{"formula": "Mo(NH3)Cp adsorbed on Mo/N-terminated β-Mo2N(001)", "xc": "RPBE//rev-vdW-DF2", "remark": "the same calculation in rev-vdW-DF2 missed its lab check", "formation energy (against Mo(s), CH4(g), NH3(g) and H2(g)) [eV]": 6.62}